| crystal | space group | system | theory | remark | formation energy at the VBM for charge state +2 [eV] | formation energy at the VBM for charge state +1 [eV] | formation energy at the VBM for charge state 0 [eV] |
|---|---|---|---|---|---|---|---|
| BaB2Se6 | Cmce | Se vacancy defect, Wyckoff position 16g (0.21, 0.19, 0.59), chemical potential limit giving the lowest defect formation energy | r2SCAN with HSE06 band edges | further charges may be stable | 0.80 | 0.77 | 1.07 |